We ran PET-OMat-S (machine-learned potential) on tantalum(IV) carbide in P63/mmc and found that its shear modulus (Hill average) is 69.40 GPa and its Young's modulus (Hill average) is 190.0 GPa. When TaC (Fm-3m) is measured, the shear modulus is 221 GPa and the Young's modulus is 579 GPa.

We ran DFT-PBEsol on the magnesium zinc oxide MgZn5O6 in C222 (-1.5% strain applied along the [001] axis) and found that its lattice constant a is 4.588 Å, its lattice constant b is 13.77 Å, its lattice constant c is 4.490 Å, its density is 5.236 g/cm³, its mean distance to the nearest neighbour is 1.970 Å and its shortest distance from Mg to its first shell of neighbours is 1.965 Å.